| Compound | Space group | Case | Method | Remark | Result |
|---|---|---|---|---|---|
| GaP(110), otherwise clean | - | reaction AsH2* → AsH* + H* (decomposition of an adsorbed fragment; the group's H moves to a surface P atom that is three or more bonds from its site, and its As atom bonds to a surface P atom that is three or more bonds from its site) at two bonded surface atoms (Ga-AsH2 and P-H), A_cell = 1.25 nm² | r2SCAN+rVV10 | the saddle may be that of another motion; charges from the smooth valence density | Bader charge QB (reacting As, TS) -0.26 e; Bader charge QB (reacting H, TS) -0.32 e |
| SiOₓ glass (x = 1.5, simulated as Si44O66) | - | reaction Si-O + NH3 → Si-NH2 + H-O of one molecule with one Si-O bond, site selected as typical, Si–O distance 1.63 Å, first shell of 4 O for the attacked Si and 2 Si for the leaving O, Si–O–Si = 156° | rev-vdW-DF2 on r2SCAN+rVV10 geometries | barely checked against measurements; the glass is a bond-switching model; probably about 0.2 eV too low, to judge by coupled cluster on molecules | ETS (vs. free gas + empty glass) 1.59 eV; activation barrier ΔE‡ referenced to the molecule's most stable precursor state at the bond 1.87 eV |
| pristine Al(111) slab | - | band of the rock of CH2 bonded to C and Ru (mixed with the rock of CH3 bonded to C; C-C stretch of CH3 bonded to C; the higher in wavenumber of 2 such; one mode per cell) at the reacting site after the step Ru(dmbd)(CO)3 → Ru(dmbd)(CO)2* + CO* (dmbd = 2,3-dimethylbutadiene), 1.1 nm² per periodic cell | rev-vdW-DF2 | not checked against measurements; the product may have lower forms | infrared intensity per cell for polarization perpendicular to the surface 0.5 km/mol |
| the reaction cyclo[C(O)CCH2CHCHCCHCH]* + O* → cyclo[C(O)CCHCHCHCCHCH]* + OH* on Rh(100) | - | - | r2SCAN+rVV10//rev-vdW-DF2 | the same calculation in rev-vdW-DF2 missed its lab check | E_act vs. separately adsorbed reactants 1.14 eV |
| reconstructed variant of F-bearing amorphous Al2O3 | - | one impact of a neutral 25 eV H atom, incidence ⊥ surface, F 1.32 Å off the incident axis at height 0.7 Å, Al 1.45 Å off it at depth 0.5 Å, slab T = 0 K, depth from the top host atom (+ below, − above) | r2SCAN molecular dynamics | one trajectory, not a mean; a learned potential made the glass | total kinetic energy of the slab atoms after 5.7 fs 0.03 eV; total kinetic energy of the slab atoms after 6.5 fs 0.40 eV; total kinetic energy of the slab atoms after 10.3 fs 2.56 eV; total kinetic energy of the slab atoms after 13.4 fs 1.99 eV; total kinetic energy of the slab atoms after 16.4 fs 1.37 eV; total kinetic energy of the slab atoms after 20.3 fs 1.20 eV |
| InGaZnO4 (amorphous, surface OH: 6.9 nm⁻²) | - | band of the antisymmetric Si-Cl stretch of Cl bonded to Si (2 modes per cell) at the reacting site after the step O-H* + O-Si(SiCl3)Cl2* → (O)2Si(SiCl3)Cl* + HCl (earlier: Si2Cl6 binds at O-H and loses Cl as HCl; SiCl3 = trichlorosilyl), 1.2 nm² per periodic cell | r2SCAN+rVV10 | such values missed their lab check in r2SCAN+rVV10; one small patch, and a learned potential made the glass; the product may have lower forms | position of the band's lowest-lying mode in the harmonic approximation 568 1/cm; position of the band's highest-lying mode in the harmonic approximation 582 1/cm |
| α-cristobalite SiO2(101) with a single-silanol density of 4.9 nm⁻² | - | band of the N-Si stretch of SiH bonded to two N and O (mixed with the symmetric N-C stretch of CH3 bonded to N; one mode per cell) at the reacting site after the step Hf-O-H* + SiH(NMe2)3 → Hf-O-SiH(NMe2)2* + HNMe2 (earlier: HfCl4 binds at O-H and loses Cl as HCl, then H2O replaces the grafted group's Cl with OH, releasing HCl (three times)), 1.6 nm² per periodic cell | PBEsol | the product may have lower forms | mean length of the bonds involved in the stretch 1.814 Å |
| amorphous Ga-Zn oxide (Ga:Zn = 1:1) | - | Ga atom (bonded to 4 O; 3.25 Å from the defect) at an O vacancy (charge 0; the missing O was bonded to 2 Ga and 1 Zn; nearest metals Ga at 1.2 Å, Ga at 1.6 Å, Zn at 2.1 Å, Zn at 2.8 Å and Ga at 3.2 Å) | r2SCAN | not checked against measurements; a learned potential made the glass; with the core hole its sign may differ | initial-state gallium 1s core-electron binding energy minus its mean value in the film without defects 0.29 eV; Ga 1s binding energy shift in the initial-state approximation, relative to the same atom without the defect -0.13 eV |
| amorphous oxide of Ga and Zn in the atomic ratio 1:2 | - | O atom (bonded to 1 Ga and 2 Zn at 1.81 to 1.93 Å), melt-quench model no. 5, without defects | r2SCAN | such values missed their lab check; a learned potential made the glass | electric quadrupole coupling constant C_Q of the O-17 nucleus 4.12 MHz; electric-field-gradient (EFG) asymmetry η 0.27 |
| MoOF4 adsorbed on O-precovered Mo(110) with 10.7 O atoms per nm² | - | slab cell with a surface area of 1.12 nm² | rev-vdW-DF2 | this method missed its lab check on clean surfaces; the layer rearranges into a higher form than its reference, and a lower one may exist; an adsorbed state may be short-lived; the layer has a lower arrangement that the search missed | chemisorption or physisorption energy (negative if bound) -1.63 eV |
| baddeleyite (ZrO2) | - | titanium incorporated on the zirconium sublattice (Ti_{Zr}), charge -1, spin 1/2, about C1 symmetry, nucleus: O with 3 Zr at 2.13 to 2.25 Å and 1 Ti at 2.20 Å, 2.2 Å from the atom with the most spin | HSE06 | - | ¹⁷O HFC principal value Aii (lowest in magnitude) -0.52 MHz; ¹⁷O principal hyperfine coupling constant (middle by magnitude) 3.58 MHz; ¹⁷O principal hyperfine coupling constant (largest in magnitude) 3.75 MHz; core-polarisation term of the isotropic ¹⁷O HFCC 0.02 MHz |
| amorphous Si3N4 with 4.3 NH2 and 4.3 NH per nm² | - | O atom (in C11H20O2; bonded to H and C; donating an H bond to O) of reacted 2,2,6,6-tetramethyl-3,5-heptanedione (enol) (inserted into a surface Si-N bond), coverage 0.43 per nm² | HSE06 ΔSCF on r2SCAN+rVV10 geometries | not checked against measurements; one small patch, and a learned potential made the glass; the surface is metastable, as it has a lower form; other products may be lower | core-level O 1s binding-energy shift (relative to O bonded to H and C in gaseous Hthd) -1.52 eV |
| CuAu-I ordered In0.5Ga0.5As | P-4m2, tetragonal | sulfur–vacancy defect pair (S_{As}–v_{In}), In and Ga in alternate (001) planes (the real alloy is mostly random), charge -2, Cs symmetry, atom: the defect's S, with 2 Ga and 1 In as neighbours | r2SCAN | - | Einstein wavenumber ν̃_E in the stiffest direction with the remaining atoms held fixed 256 1/cm; Einstein wavenumber along the intermediate principal axis (all other atoms fixed) 242 1/cm; Einstein wavenumber along the softest principal axis (all other atoms fixed) 175 1/cm |
| a single W adatom on Ru(0001) with a quarter monolayer of O | - | - | PBEsol | not checked against measurements; the adatom is metastable, as it's lower once it enters or rearranges the surface; it may sink or react before it hops; the added element's arrangement is assumed | Ed (hopping, easiest direction) 1.336 eV |
| layered hexagonal phase of AlN containing zinc at 8.33% and titanium at 8.33% of the cation sites, constrained to stay flat | - | pinned to the wurtzite polymorph's (0001) surface mesh, biaxial in-plane strain of -1%, cation disorder from a single Al40Zn4Ti4N48 SQS | r2SCAN | not checked against measurements | total energy difference with respect to the wurtzite-phase film 434.4 meV per formula unit |
| the gas-phase dissociative ionization e⁻ + Sc(NH2)(OEt)2 → Sc(OEt)2⁺ + NH2 + 2 e⁻ | - | - | r2SCAN-D4//ωB97X-D3(BJ) | not checked against measurements | thermodynamic energy threshold E_thr at 0 K 9.57 eV |